| formula | case | theory | remark | result |
|---|---|---|---|---|
| low-density amorphous InGaZnO<sub>4</sub> (5.24 g/cm³) | O atom (bonded to 2 In, 1 Ga and 1 Zn at 1.93 to 2.39 Å), sample 1, generated by quenching, no defect introduced | r²SCAN | such values missed their lab check; a learned potential made the glass | C_Q(¹⁷O) 2.63 MHz; η<sub>Q</sub> 0.61 |
| CO adlayer on the Si-terminated NiSi<sub>2</sub> (111) facet | slab cell with a surface area of 1.15 nm² | rev-vdW-DF2 | not checked against measurements; at best metastable in rev-vdW-DF2 | ΔE<sub>ads</sub> per adsorbate (mean, 7.8 nm^-2, negative = exothermic) -0.33 eV; ΔE<sub>ads</sub> per adsorbate (mean, 9.5 nm^-2, negative = exothermic) -0.34 eV |
| the reaction Si2* → 2 Si* on Al-terminated γ-TiAl(110) | - | r2SCAN+rVV10//rev-vdW-DF2 | the same calculation in rev-vdW-DF2 missed its lab check; the saddle has no imaginary mode on a rigid slab; the slab's lower magnetic state isn't used | E<sub>a</sub> from the adsorbed reactant 0.59 eV |
| Si(100)-(2×1) with two Cl per dimer, one on each dimer atom | reaction PH2(tBu) → PH(tBu)* + H* (opening one of the surface's Si-Si bonds; PH2(tBu) = (tert-butyl)phosphine), A = 1.18 nm², P = 10 Pa | transition-state theory on rev-vdW-DF2//r2SCAN+rVV10 | this method missed its lab check on sticking probabilities; with estimated vibrations | log10 of the surface reaction rate constant relative to the adsorbed state, k in s⁻¹, T = 250 °C -2.2 |
| SiH<sub>2</sub>(OH)-Si(OH)<sub>3</sub> + HO<sub>2</sub>⁻ reaction in water (Si–Si bond oxidation, silicon cluster model) | 3 extra explicit H2O, [etchant] = 1 M, multistep oxidation pathway | ωB97M-V/SMD//B3LYP-D4 | this method missed its lab check | G<sub>rel</sub> of the reactant complex (RC) at 25 °C, with the infinitely separated reactants set to zero -19.1 kJ/mol; free energy of TS1 (Si–O formation with H transfer) relative to the isolated reactants at 25 °C 5.0 kJ/mol; G(adduct intermediate) − G(separated reactants) at 25 °C -14.2 kJ/mol; TS2 free energy relative to the sum of the isolated reactants (Si-O forms as Si-Si and O-O break with H transfer, T = 25 °C) 13.8 kJ/mol; Gibbs free energy of the product complex relative to the separated reactants at 25 °C -599.3 kJ/mol |
| (100) HfF<sub>4</sub> with one additional HfF<sub>4</sub> unit | reaction Hf* + 4 F* + 2 Al(CH3)3(g) → HfF2(CH3)2(g) + 2 AlF(CH3)2(g) at the added Hf atom (originally bonded to 6 F), 1.52 nm² slab cell | r2SCAN+rVV10 | this method missed its lab check on which materials etch | overall energy of reaction per atom etched 2.48 eV |
| splitting of chemisorbed SiHCl into adsorbed SiH and a chlorine adatom on Si-terminated CoSi<sub>2</sub>(111) | - | optB88-vdW//rev-vdW-DF2 | the same calculation in rev-vdW-DF2 missed its lab check; the barrier may be too low, as DFT didn't follow the whole path | E<sub>a</sub> from the adsorbed reactant 0.79 eV |
| reaction WH2Cp2* → WHCp2* + H* on W(110) | - | r2SCAN+rVV10//rev-vdW-DF2 | this method puts whole depositions too far uphill | reaction energy for separately adsorbed reactants and products -0.29 eV |